DFT results

## tetragonal Ag₂ScSn (P4/mmm)
HSE06 results
density of states within about 0.2 eV of the Fermi energy: 0.405 states/eV per atom
average Fermi velocity: 6.569 10⁵ m/s

## tetragonal cadmium gallate (P4̄2m)
MS2 results
remark: doubtful: it includes the strain energy of another functional's geometry
heat of formation: -1.47 eV per atom
experiment: CdGa2O4 (cubic): formation enthalpy -1355.6 kJ/mol (298 K)

## trigonal AsGeTa (P3₂12)
PBEsol results
density of states within about 0.4 eV of the Fermi energy: 0.432 states/eV per atom
Voigt–Reuss–Hill shear modulus: 82.75 GPa
aggregate Young's modulus Y (VRH): 211.5 GPa
highest phonon frequency at q = 0 for the cell used in the calculation: 237.1 cm⁻¹
TaGe₂–TaAs₂ mixing energy (P6222 endmembers as reference): 6.392 meV atom⁻¹
polycrystalline Poisson's ratio ν (Hill average): 0.278

## RaSrBr4 (R-3m), +1% biaxial strain in the (0001) plane
r2SCAN results
lattice parameter along the a axis: 5.489 Å
unit-cell edge length c: 26.07 Å
density: 4.638 g/cc
mean nearest-neighbour distance: 3.238 Å
minimum distance from Br to its nearest neighbors: 3.144 Å
distance from Br to its farthest first-shell neighbor: 3.865 Å

## BaCaHg2Al2 (P-3m1)
PBEsol results
lowest optical phonon frequency at Γ (imaginary shown as negative): 59.63 cm⁻¹

## tetragonal Fe₂PbS₄ (I4/m)
HSE03 results
lowest optical phonon frequency at Γ (imaginary shown as negative): -61.09 cm⁻¹

## tetragonal CGe₂Sn₃ (I4̄m2)
HSE06 results
heat of formation: 0.51 eV per atom

## tetragonal LuMg₃Y₂ (P4/mmm)
PBEsol results
bulk elastic modulus: 44 GPa